Computed values

K2MgCoH6 (P-3m1), at 10 GPa
functional: GAM
volume: 10.9 Å³/atom

Ba$_{3}$Zn$_{2}$Sn$_{4}$ (C2/m), biaxially strained by -1% in the (001) plane
functional: SevenNet-l3i5 (machine-learned potential)
energy relative to the unstrained cell: 1.192 meV/atom
mean in-plane stress, positive in tension: -0.594 GPa

ZrNi$_{2}$Sb$_{2}$ (I4/mmm)
functional: LAK
energy of formation: -0.13 eV/atom

C$_{4}$H$_{9}$N$_{7}$ (P2$_{1}$/m)
functional: revPBE0
calculated band gap: 7.21 eV